DFT results

* SnSi7GeC in Cm: r²SCAN compression modulus 95 GPa
* Mg2CdZnS4 in I-42m, Sb substituting for Cd, 1 in 5: GGA-PBEsol energy of substitution 2.79 eV
* Y2Sc3InN6 in Pmm2, neutral vacancy on the yttrium sublattice (V_Y) (site 1 of 2), 24 atoms per supercell: r²SCAN (remark: doubtful: the moment doesn't fit the electron count, so bands are partly filled on this k-mesh) M_tot per cell 2.746 μ_B, largest local magnetic moment (spin contribution) 0.330 μ_B
* Ti3Co2Au3 in P-62m, (10-10)-oriented surface, 5.9-Å-thick slab: vdW-DF3-opt2 E_vac − EF 4.26 eV
* TiPtCoCu in P21/m: r²SCAN enthalpy of formation -0.39 eV per atom
* K2ZrF6 in C2/c, (110)-oriented surface, 11.3-Å-thick slab: TM VBM depth below vacuum 7.07 eV
* CsYbI3 in Pnma, (001)-oriented surface, 8.3-Å-thick slab: PET-OMat-S+D3(BJ) (machine-learned potential) surface energy σ 0.31 J m-2
* Zr3Ni4Sb2As2 in Fmm2: r²SCAN a-axis lattice constant 8.479 angstrom, b 8.479 angstrom, unit-cell edge length c 11.49 angstrom
* LiAgSO4 in I-4: r²SCAN average volume per atom 13.8 Å3/atom
* Zn3Se2Te in P3m1, P substituting for Se (site 1 of 2), 1 in 8: GGA-PBEsol computed widest DOS gap near the Fermi level EF 0.835 eV, computed HOMO-LUMO gap 0.000 eV
* FeNi6 in R-3, (11-20)-oriented surface, 9.8-Å-thick slab: GGA-PBEsol surface energy σ 2.83 J m-2
* Mg2Sn2GeO8 in C2/m, (100)-oriented surface, 5.0-Å-thick slab: GGA-PBEsol electron affinity 4.27 eV
* GaAl2P2As in Cm, neutral vacancy on the phosphorus sublattice (V_P) (next to 2 Al and 2 Ga), 36 atoms per supercell: TM (remark: doubtful) M_tot per cell 0.110 μ_B, largest local magnetic moment (spin contribution) 0.015 μ_B
* Cr4Ni in Fmmm, (010) surface, 7.7 Å film: r²SCAN density of states within about 0.2 eV of the Fermi energy 1.071 states/eV per atom
* MgZn2-type YbCd2, (10-10)-oriented surface, 15.4-Å-thick slab: GGA-PBEsol computed band gap 0.00 eV
* Ga4NP2As in Cm, (010)-oriented surface, 7.4-Å-thick slab: r2SCAN+D4 VBM depth below vacuum 5.62 eV
* RhCo in P2/m, (001)-oriented surface, 12.6-Å-thick slab: r²SCAN net magnetic moment μ 1.42 Bohr magnetons per atom
* Mg2Pd2Ga3 in C2/m: GGA-PBEsol computed band gap 0.00 eV
* Rb2LiTiCl6 in P-3m1: LC-ωPBE computed HOMO-LUMO gap 8.575 eV, largest local magnetic moment (spin contribution) 0.874 μ_B
* MoCr4 in I4/m, (100) surface, 16.1 Å film: GGA-PBEsol surface energy σ 3.51 J m-2
* YbPt2B in P6222, (11-20)-oriented surface, 3.6-Å-thick slab: r²SCAN average nearest-neighbor distance 2.134 angstrom, slab thickness between the outermost nuclei 2.628 angstrom, min. internuclear distance 1.920 angstrom
* Zr2Ga in I4/mcm: GGA-PBEsol compression modulus 115 GPa
* LaY2Ir7Cu2 in C2/m: HSE density of states within about 0.4 eV of the Fermi energy 0.515 states/eV per atom
* Li2Ga2SeS3 in C2: GGA-PBEsol average volume per atom 20.8 Å3/atom